We ran r²SCAN on RbOsV2O8 (space group C2/m) and found that its volume is 16.7 Å³ per atom.